DFT results

SrPt2In2 (space group No. 11) | DFT (r2SCAN) | cell volume per atom: 23.4 Å³ per atom